We ran HSE06 on a Li_Ir center in NbIr (space group P4/mmm, No. 123) (1 in 16) and found that its density of states within about 0.4 eV of the Fermi energy is 0.601 states/eV per atom.

When Ta substituting for Zr in ZrPt5Sb (space group P4/mmm) (1 in 4) is calculated with HISS, the density of states within about 0.4 eV of the Fermi energy is 0.404 states/eV per atom.

We ran PBEsol on a neutral V_Au center (site 3 of 5) in MgAu14Al (space group P4/mmm, No. 123) (32-atom cell) and found that its density of states within about 0.4 eV of the Fermi energy is 0.308 states/eV per atom.

When a neutral Ar interstitial in Ba2Au5Ge3 (space group P-4m2) (30-atom cell) is calculated with r2SCAN, the density of states within about 0.4 eV of the Fermi energy is 0.307 states/eV per atom.

When As substituting for P (6-fold site) in In2PSb (space group P-1) (1 in 9) is calculated with LDA, the density of states within about 0.4 eV of the Fermi energy is 0.333 states/eV per atom.

We ran r2SCAN on Rh substituting for Ni in TiCoNiCu (space group F-43m) (1 in 8) and found that its density of states within about 0.4 eV of the Fermi energy is 0.480 states/eV per atom.

When ScZr5Zn4 (space group P4/mmm, No. 123) is calculated with r2SCAN, the density of states within about 0.4 eV of the Fermi energy is 0.737 states/eV per atom.

When a neutral In_Ga center in Hf4InGa (space group P4/mcc, No. 124) (24-atom cell) is calculated with PBEsol, the density of states within about 0.4 eV of the Fermi energy is 1.018 states/eV per atom.

We ran rVV10 on Hf2Nb2S7Te (space group Cm, No. 8) and found that its density of states within about 0.4 eV of the Fermi energy is 0.496 states/eV per atom.

We ran PBEsol on a Cl_O center in Cu3BiO4 (space group Pm-3n, No. 223) (1 in 16) and found that its density of states within about 0.4 eV of the Fermi energy is 0.404 states/eV per atom.

When a neutral V_Ge center in Cu5Ge (space group R32, No. 155) (24-atom cell) is calculated with PBEsol, the density of states within about 0.4 eV of the Fermi energy is 0.306 states/eV per atom.

We ran LDA on an In_Al center (site 2 of 3) in TaIr4Al5 (space group P4/mmm, No. 123) (1 in 20) and found that its density of states within about 0.4 eV of the Fermi energy is 0.287 states/eV per atom.

When a P_Te center in La2BiTe (space group R-3m, No. 166) (1 in 7) is calculated with HSE06, the density of states within about 0.4 eV of the Fermi energy is 0.361 states/eV per atom.

We ran PBEsol on a neutral V_Nb center in TaNbW6 (space group Cmmm, No. 65) (32-atom cell) and found that its density of states within about 0.4 eV of the Fermi energy is 0.528 states/eV per atom.

We ran AM05 on PdNiZn5 (space group P4/mmm, No. 123) and found that its density of states within about 0.4 eV of the Fermi energy is 0.358 states/eV per atom.

When V4Cr3Ga (space group P4/mmm, No. 123) is calculated with PBEsol, the density of states within about 0.4 eV of the Fermi energy is 0.883 states/eV per atom.

When Li substituting for Mg in MgSc2Au4Al (space group R-3m) (1 in 4) is calculated with r2SCAN, the density of states within about 0.4 eV of the Fermi energy is 0.430 states/eV per atom.

When a Ge_Cu center in B2 PdCu (1 in 16) is calculated with r2SCAN+SOC, the density of states within about 0.4 eV of the Fermi energy is 0.531 states/eV per atom.

We ran r2SCAN on MgPdNiO4 (space group Imma) and found that its density of states within about 0.4 eV of the Fermi energy is 0.205 states/eV per atom, its electron spin polarization in an energy window around E_F is 28.48 % and its maximum atom-resolved spin moment is 1.654 μ_B.

We ran HSE06 on an O_N center (next to 3 Sc and 3 Ti) in Sc3Ti5N8 (space group R-3m, No. 166) (6.25% O) and found that its density of states within about 0.4 eV of the Fermi energy is 0.287 states/eV per atom.

When a neutral Se_i center in Sc6PtSe2 (space group P-62m, No. 189) (27-atom cell) is calculated with GAM, the density of states within about 0.4 eV of the Fermi energy is 0.865 states/eV per atom.

We ran r2SCAN on L10 VPt and found that its density of states within about 0.4 eV of the Fermi energy is 0.750 states/eV per atom.

When CaMg3La2Pt4 (space group C222) is calculated with vdW-DF-C09, the density of states within about 0.4 eV of the Fermi energy is 0.525 states/eV per atom.

When Ru4BeSn7 (space group Cm, No. 8) (close pair) is calculated with PBEsol, the density of states within about 0.4 eV of the Fermi energy is 0.616 states/eV per atom.